Computed values

Q: What does DFT-r2SCAN give for the (100) surface plane of Li2ZrO3 in Cmmm (4.2 Å film)?
A: The γ_surf is 0.82 J m⁻².

Q: What does DFT-PBEsol give for the (110) surface plane of IrCoGe2 in Fm-3m (4.2 Å film)?
A: The γ_surf is 0.97 J m⁻².

Task: estimate the DFT-r2SCAN result for the (100) surface plane of LiAgMoO4 in I-4 (10.1 Å film).
Answer: γ_surf 0.33 J m⁻²

Task: estimate the DFT-r2SCAN result for the (010) surface plane of Fe2Zr3Si4 in C2/m (7.8 Å film).
Answer: γ_surf 1.91 J m⁻²

Task: estimate the DFT (LDA) result for the (11-20) surface plane of Ga4NP2As in P3m1 (7.4 Å film) (remark: doubtful: it includes the strain energy of another functional's geometry).
Answer: γ_surf 0.52 J m⁻²

Task: estimate the DFT-r2SCAN result for the (001) surface plane of β-PtO2 in Pnnm (4.7 Å film).
Answer: γ_surf 2.68 J m⁻²

Q: What does DFT-r2SCAN give for the (110) surface plane of Ga2GeS in I-42d (15.8 Å film)?
A: The γ_surf is 0.67 J m⁻².

Task: estimate the DFT-r2SCAN result for the (100) surface plane of tetragonal Ba2YTaO6 (5.9 Å film).
Answer: γ_surf 1.09 J m⁻²

Q: What does BEEF-vdW give for the (110) surface of MnCu2Ga in Fm-3m (6.2 Å film) (remark: doubtful: it includes the strain energy of another functional's geometry)?
A: The γ_surf is 1.23 J m⁻².

Task: estimate the vdW-DF2 result for the (11-20) surface of YZrCu2Ga2 in P-6m2 (6.4 Å film) (remark: doubtful: it includes the strain energy of another functional's geometry).
Answer: γ_surf 1.23 J m⁻²

Q: What does DFT (LDA) give for the (11-20) surface plane of Al2BP2As in P3m1 (9.2 Å film) (remark: doubtful: it includes the strain energy of another functional's geometry)?
A: The γ_surf is 0.95 J m⁻².

Task: estimate the DFT-r2SCAN result for the (010) surface plane of Ca2Ir2InSn3 in Cm (6.5 Å film).
Answer: γ_surf 1.16 J m⁻²

Q: What does HSEsol give for the (101) surface plane of AgCu9 in P4/mmm (10.2 Å film) (remark: doubtful: it includes the strain energy of another functional's geometry)?
A: The γ_surf is 1.62 J m⁻².

Task: estimate the DFT-PBEsol result for the (010) surface plane of HgZn2Te3 in Cc (6.6 Å film).
Answer: γ_surf 0.27 J m⁻²

Q: What does DFT-PBEsol give for the (100) surface plane of MnRh2Sb in I4/mmm (8.2 Å film)?
A: The γ_surf is 1.67 J m⁻².

Task: estimate the DFT-r2SCAN result for the (11-20) surface plane of YScCS in P63mc (3.5 Å film).
Answer: γ_surf 1.21 J m⁻²